Computed values

crystal  case  functional  remark  change in adsorption energy from the clean surface (positive if weaker) [eV]
C2H5-precovered Mo(110) (3.6 C2H5 per nm²) with adsorbed Zn(C2H5)2  surface cell area 1.12 nm²  r²SCAN+rVV10//rev-vdW-DF2  the same calculation in rev-vdW-DF2 missed its lab check on clean surfaces; the layer rearranges into a higher form than its reference, and a lower one may exist; an adsorbed state may be short-lived; it may split as it lands  0.45
atomic N adsorbed on Ru(0001) precovered with 1.3 PhEt per nm²  1.59 nm² cell, PhEt: ethylbenzene  rev-vdW-DF2  this method missed its lab check on clean surfaces; the clean surface's cell may differ in width  -0.02
atomic O adsorbed on Ir(111) precovered with 1.9 acac per nm²  1.61 nm² cell, acac: acetylacetonate  optB88-vdW//rev-vdW-DF2  the same calculation in rev-vdW-DF2 missed its lab check on clean surfaces; the clean surface's cell may differ in width  -0.02